Calculated properties

Calculations on a neutral O interstitial (Oᵢ) in titanium tantalum aluminum carbide (Ti₆TaAlC₄) (P6̄m2) (48-atom host supercell, chemical potentials taken from the elemental phases) with SevenNet-l3i5 (machine-learned potential) yield a formation energy of -4.15 eV.
Calculations on a neutral Co-on-Ni antisite (Co(Ni)) in Y₂CoNiB₂N₂ (P4̄m2) (32-atom host supercell, chemical potentials taken from the elemental phases) with LDA (remark: doubtful: it includes the strain energy of another functional's geometry) yield a formation energy of -0.04 eV.
Calculations on a neutral Zn vacancy (V(Zn)) in Sc-Pt-Zn compound ScPt₂Zn (I4/mmm) (32-atom host supercell, chemical potentials taken from the elemental phases) with PBEsol yield a formation energy of 1.57 eV.
With PBEsol, we obtain for a neutral In-on-Al antisite (In(Al)) (next to 4 As) in In₂Al₃PAs₄ (I4̄m2) (30-atom host supercell, chemical potentials taken from the elemental phases) a formation energy of 0.55 eV.
With PBEsol, we obtain for a neutral Al vacancy (V(Al)) (site 7 of 8) in Ti-Cu-Al compound Ti₃CuAl₈ (Imm2) (24-atom host supercell, chemical potentials taken from the elemental phases) a formation energy of 2.04 eV.
With r2SCAN+SOC, we obtain for a neutral Sb vacancy (V(Sb)) in rhodium palladium antimonide (Rh₂PdSb) (I4/mmm) (32-atom host supercell, chemical potentials taken from the elemental phases) (remark: doubtful: it includes the strain energy of another functional's geometry) a formation energy of 3.82 eV.
Calculations on a neutral N vacancy (V(N)) (site 4 of 5) in Ga₄Al₂N₅P (Cm) (36-atom host supercell, chemical potentials taken from the elemental phases) with SG4 yield a formation energy of 3.72 eV.
Calculations on a neutral Se interstitial in ScSb3Se3Te3 (Cm) (30-atom cell, from the pure elements) with r2SCAN+D3(BJ) yield a formation energy of 1.39 eV.
With PBEsol, we obtain for a neutral Al vacancy (V(Al)) (next to 10 Al and 2 Cr) in Cr-Al compound CrAl₇ (Fm3̄m) (32-atom cell, Al-rich growth conditions) (remark: doubtful) a formation energy of 0.96 eV.
With PET-MAD-S 1.6 (machine-learned potential), we obtain for a neutral Ru-on-Zr antisite (Ru(Zr)) (7-fold site) in zirconium ruthenium antimonide (Zr₅RuSb₃) (P6₃/mcm) (36-atom host supercell, chemical potentials taken from the elemental phases) a formation energy of 1.82 eV.
With r2SCAN-L, we obtain for a neutral Al vacancy (V(Al)) (site 2 of 3) in In₃Al₃N₅P (Cm) (36-atom host supercell, chemical potentials taken from the elemental phases) (remark: doubtful: it includes the strain energy of another functional's geometry) a formation energy of 5.14 eV.
With HSE06, we obtain for a neutral B vacancy (V(B)) in PbB₂ZrO₆ (R3̄) (30-atom host supercell, chemical potentials taken from the elemental phases) a formation energy of 11.01 eV.
Calculations on a neutral Br vacancy (V(Br)) in cesium molybdenum bromide (Cs₂MoBr₆) (Fm3̄m) (36-atom host supercell, chemical potentials taken from the elemental phases) with r2SCAN+D3(BJ)-ATM (remark: doubtful: it includes the strain energy of another functional's geometry) yield a formation energy of 1.44 eV.
Calculations on a neutral Ga-on-P antisite (Ga(P)) in Ga₄N₂PSb (Pmm2) (32-atom host supercell, chemical potentials taken from the elemental phases) with HSE06 (remark: doubtful: it includes the strain energy of another functional's geometry) yield a formation energy of 1.72 eV.
With PBEsol, we obtain for a neutral O interstitial (Oᵢ) in Ge₂STe (Cc) (32-atom host supercell, chemical potentials taken from the elemental phases) a formation energy of -1.01 eV.
Calculations on a neutral Ga-on-Sb antisite (Ga(Sb)) (site 1 of 4) in gallium aluminum antimonide (GaAl₅Sb₆) (Pmm2) (48-atom host supercell, chemical potentials taken from the elemental phases) with LDA (remark: doubtful: it includes the strain energy of another functional's geometry) yield a formation energy of 1.81 eV.
With PBEsol, we obtain for a neutral Nb vacancy (V(Nb)) (next to 1 C and 5 N) in TiNbCN (P4mm) (32-atom host supercell, chemical potentials taken from the elemental phases) a formation energy of 2.99 eV.
With PBEsol, we obtain for the neutral Rb self-interstitial (Rbᵢ) in rubidium uranium oxide (Rb₂UO₄) (I4/mmm) (35-atom host supercell, chemical potentials taken from the elemental phases) a formation energy of 0.70 eV.
With r2SCAN-L, we obtain for the neutral Al self-interstitial (Alᵢ) in Ca-Rh-Al compound CaRhAl₁₁ (P1̄) (26-atom host supercell, chemical potentials taken from the elemental phases) (remark: doubtful: it includes the strain energy of another functional's geometry) a formation energy of 2.33 eV.
With vdW-DF2, we obtain for a neutral Te-on-I antisite (Te(I)) in Ga₂Te₂BrI (Cm) (36-atom host supercell, chemical potentials taken from the elemental phases) (remark: doubtful: it includes the strain energy of another functional's geometry) a formation energy of 1.52 eV.
Calculations on a neutral Sr-on-Ba antisite (Sr(Ba)) in Ba-Sr-Pd compound Ba₆Sr₂Pd (Fm3̄m) (36-atom host supercell, chemical potentials taken from the elemental phases) with PET-OMat-S+D3(BJ) (machine-learned potential) yield a formation energy of -0.05 eV.
With r2SCAN+D3(BJ)-ATM, we obtain for a neutral Hg-on-Cd antisite (Hg(Cd)) in cadmium mercury zinc telluride (CdHg₂ZnTe₄) (P4̄2m) (32-atom host supercell, chemical potentials taken from the elemental phases) a formation energy of 0.71 eV.
Calculations on a neutral Ba vacancy (V(Ba)) in BaLaCuS₂Se (Cmcm) (36-atom host supercell, chemical potentials taken from the elemental phases) with PET-OMat-S (machine-learned potential) yield a formation energy of 5.23 eV.
Calculations on a neutral Mo vacancy (V(Mo)) in Rb₂MoBr₅I (I4mm) (36-atom host supercell, chemical potentials taken from the elemental phases) with PBEsol yield a formation energy of 2.60 eV.
With r2SCAN+SOC, we obtain for a neutral Bi vacancy (V(Bi)) (site 1 of 2) in Pd-Bi compound Pd₃Bi (Pmma) (32-atom cell, Bi-rich growth conditions) (remark: doubtful: it includes the strain energy of another functional's geometry) a formation energy of 2.17 eV.
Calculations on a neutral Au vacancy (V(Au)) (site 1 of 3) in gold zinc germanide (Au₅Zn₄Ge) (P4/mmm) (40-atom host supercell, chemical potentials taken from the elemental phases) with PBEsol yield a formation energy of 0.59 eV.
With HSE06, we obtain for a neutral As-on-In antisite (site 2 of 4) in In4GaAl2As7 (R3m) (42-atom cell, from the pure elements) (remark: doubtful: it includes the strain energy of another functional's geometry) a formation energy of 2.05 eV.
With LDA, we obtain for a neutral Al-on-Cu antisite (Al(Cu)) (next to 3 Al, 6 Cu and 3 Ni) in Ni-Cu-Al compound NiCu₂Al₂ (R3m) (35-atom host supercell, chemical potentials taken from the elemental phases) (remark: doubtful: it includes the strain energy of another functional's geometry) a formation energy of -0.99 eV.
With MACE-MPA-0 (machine-learned potential), we obtain for a neutral Pt-on-Sc antisite (Pt(Sc)) (15-fold site) in scandium platinum carbide (Sc₃PtC) (Imma) (30-atom host supercell, chemical potentials taken from the elemental phases) a formation energy of 0.33 eV.
Calculations on the neutral Cs self-interstitial (Csᵢ) in cesium palladium copper chloride (Cs₂PdCuCl₆) (I4/mmm) (30-atom host supercell, chemical potentials taken from the elemental phases) with r2SCAN+SOC (remark: doubtful: it includes the strain energy of another functional's geometry) yield a formation energy of 0.22 eV.
With r²SCAN, we obtain for a neutral Br vacancy (V(Br)) in rubidium lead bromide (Rb₄PbBr₆) (R3̄c) (44-atom host supercell, chemical potentials taken from the elemental phases) a formation energy of 3.44 eV.
With PBEsol, we obtain for a neutral Ir-on-Ga antisite (site 1 of 3) in Y2RuIr3Ga4 (P-4m2) (30-atom cell, from the pure elements) a formation energy of 1.65 eV.